Computed values

r²SCAN-L predicts that pyrite-type SiN₂ has a calculated smallest direct gap of 5.988 eV. HSE06 hybrid DFT gives Si2N2O (Cmc21) (+2.25% shear strain between [001] and [100]) a calculated smallest direct gap of 6.570 eV. CAM-B3LYP gives rhombohedral SnH (R3̄m) (remark: doubtful) a calculated smallest direct gap of 2.710 eV. HSE06 hybrid DFT gives ZnHfO3 (R3c) (on the lattice of ZnTiO3) a calculated smallest direct gap of 6.100 eV. DFT (PBEsol) gives tetragonal Al₃PAs₂ (I4̄m2) a calculated smallest direct gap of 1.707 eV. HSE06 hybrid DFT gives LiScSTe (Cc) a calculated smallest direct gap of 2.841 eV. HSE06 hybrid DFT predicts that ZnYScSSe3 (P1) (on the lattice of ZnScInSSe3) has a calculated smallest direct gap of 3.182 eV. HSE06 hybrid DFT gives orthorhombic Y₂ScInN₄ (Cmmm) (biaxially strained by +1.2% in the (001) plane) a calculated smallest direct gap of 1.842 eV.